Co3Ni2Ru (P-3m1) by SevenNet-l3i5 (machine-learned potential) => lowest optical phonon at the zone centre (negative if imaginary) 54.27 cm⁻¹
GeSi3 (Fmm2, No. 42), -1% uniaxial strain along [001] by Tersoff (force field) => lowest optical phonon at the zone centre (negative if imaginary) 206.8 cm⁻¹
HfSc3N4 (hafnium scandium nitride) (Pm-3m, No. 221), +1.5% uniaxial strain along [001] by GGA-PBE => lowest optical phonon at the zone centre (negative if imaginary) 180.8 cm⁻¹
KNbSe2 (potassium niobium selenide) (P6_3/mmc, No. 194), -3% biaxial strain in the (0001) plane by PET-OMAD-S (machine-learned potential) => lowest optical phonon at the zone centre (negative if imaginary) 40.73 cm⁻¹
Sn3Ga3CaSr2H3 (R3, No. 146), on the lattice of Sr2CaGa3Ge3H3 by r²SCAN => lowest optical phonon at the zone centre (negative if imaginary) 78.02 cm⁻¹
Y2ScGaN4 (yttrium scandium gallium nitride) (R-3m, No. 166) by MACE-MPA-0 (machine-learned potential) => lowest optical phonon at the zone centre (negative if imaginary) 81.89 cm⁻¹
hexagonal Na3Sb (P6_3/mmc, No. 194), +2% uniaxial strain along [1-100] by GGA-PBEsol => lowest optical phonon at the zone centre (negative if imaginary) 42.54 cm⁻¹
TlCuTiN2 (thallium copper titanium nitride) (P-4m2, No. 115) by PET-OMat-S (machine-learned potential) => lowest optical phonon at the zone centre (negative if imaginary) 36.89 cm⁻¹
PbBrI, sheet by GGA-PBE => lowest optical phonon at the zone centre (negative if imaginary) 54.33 cm⁻¹
RuTa2CN2 (Cm, No. 8) by MACE-MPA-0 (machine-learned potential) => lowest optical phonon at the zone centre (negative if imaginary) 75.66 cm⁻¹
CrB-type CaSi, at 8 GPa by GGA-PBE => lowest optical phonon at the zone centre (negative if imaginary) 167.6 cm⁻¹
Sc3Al2N5 (scandium aluminum nitride) (C2/m, No. 12) by MACE-MPA-0 (machine-learned potential) => lowest optical phonon at the zone centre (negative if imaginary) 129.2 cm⁻¹
SrMnOsO4 (I4mm) by MACE-MPA-0 (machine-learned potential) => lowest optical phonon at the zone centre (negative if imaginary) -174.4 cm⁻¹
Ti6CP5 (P2/m, No. 10) by SevenNet-l3i5 (machine-learned potential) => lowest optical phonon at the zone centre (negative if imaginary) 65.90 cm⁻¹
AlGaAsSb (R3m, No. 160) by GGA-PBEsol => lowest optical phonon at the zone centre (negative if imaginary) 53.24 cm⁻¹
ScN (scandium nitride) (P6_3mc, No. 186), on the lattice of InN by SevenNet-l3i5 (machine-learned potential) => lowest optical phonon at the zone centre (negative if imaginary) 152.5 cm⁻¹
Pd-Cu-Sn compound Pd5CuSn6 (P-3m1, No. 164) by SevenNet-l3i5 (machine-learned potential) => lowest optical phonon at the zone centre (negative if imaginary) 37.83 cm⁻¹
CuScBr4 (C2/m) by MACE-MPA-0+D3(BJ) (machine-learned potential) => lowest optical phonon at the zone centre (negative if imaginary) -32.90 cm⁻¹
LaLi2 (P6/mmm) by GGA-PBE => lowest optical phonon at the zone centre (negative if imaginary) 142.7 cm⁻¹
1T-HfSe2 by optB88-vdW => lowest optical phonon at the zone centre (negative if imaginary) 90.88 cm⁻¹
AlB2 (aluminum boride) (P6/mmm, No. 191), -1.5% biaxial strain in the (0001) plane by GGA-PBEsol => lowest optical phonon at the zone centre (negative if imaginary) 320.0 cm⁻¹
AlGa2SbAs2 (P3m1, No. 156) by GGA-PBE => lowest optical phonon at the zone centre (negative if imaginary) 48.33 cm⁻¹
KLiAu2S2 (potassium lithium gold sulfide) (Amm2, No. 38) by GGA-PBE => lowest optical phonon at the zone centre (negative if imaginary) -177.7 cm⁻¹, mean electronic relative permittivity 4.854, long-wavelength refractive index (mean over directions) 2.203
CdHgSe2 (cadmium mercury selenide) (P-4m2, No. 115) by MACE-MPA-0 (machine-learned potential) => lowest optical phonon at the zone centre (negative if imaginary) 25.83 cm⁻¹